Hf₂HgB₂Te (space group P3̄m1)
functional: r2SCAN+rVV10
magnetic moment: 0.00 μ_B/atom

Li-Ir-Ga compound LiIr₂Ga (space group Fm3̄m)
functional: PBE
degree of current spin polarization (negative when minority-spin dominated): 0.0 %